DFT results

compound; space group; functional; result
Na2ZnGe2Se6; I4/mcm; r2SCAN+rVV10; "basal-plane hole effective mass 0.73 m0; hole effective mass along the c axis 1.1 m0"
Li6Ti2O7; P-1; r2SCAN; "hole effective mass m_h* at 4° from [001] 1.3 m0; hole mass m_h at 15 degrees from [110] 2.8 m0; hole mass m_h at 17 degrees from [1−10] 4.6 m0"
monoclinic RbSbSiS4; P2_1/m, #11; r2SCAN+rVV10; "hole mass m_h at 15 degrees from [101] 1.5 m0; hole effective mass along [010] 1.6 m0; hole mass m_h at 3 degrees from [10−1] 4.2 m0"
orthorhombic BaPbO3; Imma, #74; r2SCAN; "hole eff. mass (a direction) 0.44 m0; hole effective mass along the c axis 0.99 m0; hole effective mass along [010] 6.3 m0"